When GaIn₄P₂Sb₃ (R3m, #160) is calculated with LDA, the volume is 29 Å³/atom.
When In₂O₄Sr (Pnma, #62) ((010) biaxial strain, ε∥ = -3%, ε⊥ = 0) is calculated with r2SCAN+D3(BJ), the mean electronic relative permittivity is 4.123 and the long-wavelength refractive index (mean over directions) is 2.031.
When Nb₂RuTi₂ (R3̄m, #166) is calculated with MACE-MPA-0 (machine-learned potential), the volume is 17 Å³/atom.
We ran rSCAN on alpha-CTa₂ (P3̄m1, #164) (strained +1.2% in shear between [112̄0] and [11̄00]) and found that its density of states within about 0.2 eV of the Fermi level is 0.234 states/eV per atom.
When CsKPdH2 (I4mm) is calculated with r2SCAN, the lattice constant a is 4.311 Å, the lattice constant c is 13.21 Å, the density is 3.795 g/cm³ and the mean distance to the nearest neighbour is 2.221 Å.
We ran HSE06 on Sn2AsS (R-3m) and found that its density of states within about 0.2 eV of the Fermi level is 0.420 states/eV per atom.
When AlIn3O4F4 (P3m1) is calculated with HSE06, the volume is 14 Å³/atom.
When SSe₃TeZn₅ (Cm, #8) is calculated with HSE06, the calculated band gap is 2.0 eV.
When Au₂Ta₃ (I4/mmm, #139) is calculated with optB86b-vdW, the density of states within about 0.2 eV of the Fermi level is 0.627 states/eV per atom.
We ran PBEsol on Al₂CaP₂ (R3̄m, #166) and found that its lowest optical phonon at the zone centre (negative if imaginary) is 119.2 cm⁻¹, its mean lattice thermal conductivity at 300 K is 17.91 W/(m K), its lattice thermal conductivity across the c axis at 300 K is 19.09 W/(m K), its lattice thermal conductivity along the c axis at 300 K is 15.57 W/(m K) and its mean lattice thermal conductivity at 300 K with a single isotope of each element is 18.18 W/(m K).
We ran mBJ on CdTl2Cl2 (I4/mmm) and found that its hole mass (harmonic mean over directions) is 0.836 m_e.
When Al₂As₃Ga₄P₃ (P4̄m2, #115) ([100] axis strained by +4.5%, remaining dimensions unchanged) is calculated with DD-RSH-CAM, the calculated band gap is 1.7 eV.
When W2C (P-31m) is calculated with r2SCAN, the lattice constant a is 5.224 Å, the lattice constant c is 4.747 Å, the density is 16.86 g/cm³ and the mean distance to the nearest neighbour is 2.099 Å. In the lab, it shows a = 5.184, c = 4.721 Å (ε-Fe2N type, powder, quenched from 2370-2670 K, neutron diffraction). In the lab, W2C (close-packed hexagonal, P63/mmc) shows a density of 17.2 g/cm³.
We ran LDA on Ca₂S₃Y (P3̄m1, #164) (remark: without LO-TO splitting) and found that its top optical phonon is 319 cm-1.
When orthorhombic perovskite BiInO₃ (Pna2₁, #33) is calculated with LDA, the calculated band gap is 2.9 eV.
When CoCu₂In₂ (P3m1, #156) (under 16 GPa pressure) is calculated with PET-OMat-S (machine-learned potential), the volume is 15 Å³/atom.
We ran r2SCAN on Ta3W3Li4 (Amm2) and found that its density of states within about 0.4 eV of the Fermi level is 0.761 states/eV per atom and its highest zone-centre vibration of the computed cell is 409.9 cm⁻¹.
We ran rev-vdW-DF2 on GeSi₅Sn₄ (R3m, #160) (under 1 GPa pressure) and found that its volume is 26 Å³/atom.
When AgV₅ (Cmmm, #65) is calculated with PET-MAD-S 1.6 (machine-learned potential), the bulk modulus is 165 GPa.
We ran HSE06 on CaO₆PbSe (P312, #149) and found that its elastic constant C33 is 113.2 GPa, its elastic constant C44 is 37.57 GPa, its Poisson's ratio (Hill average) is 0.298, its longitudinal speed of sound in a polycrystal is 5.304 km/s, its transverse speed of sound in a polycrystal is 2.844 km/s and its elastic Debye temperature is 400.7 K.
When AgCu (P4/mmm, #123) is calculated with HISS+SOC, the volume is 15 Å³/atom.
When B₂Ga₃P₅ (R3m, #160) is calculated with PBEsol, the elastic constant C13 is 50.03 GPa, the elastic constant C33 is 255.5 GPa, the elastic constant C44 is 60.85 GPa, the Poisson's ratio (Hill average) is 0.229, the Vickers hardness (empirical estimate) is 10.47 GPa and the longitudinal speed of sound in a polycrystal is 7.139 km/s.
When NbV₄Zr (F4̄3m, #216) (+0.5% uniaxial strain parallel to [111]) is calculated with r2SCAN, the density of states within about 0.2 eV of the Fermi level is 1.811 states/eV per atom, the energy relative to the unstrained cell is -0.024 meV/atom and the uniaxial stress, positive in tension is -0.052 GPa.
We ran r2SCAN on Mg2NaAlTe4 (I-42m) and found that its calculated band gap is 2.9 eV.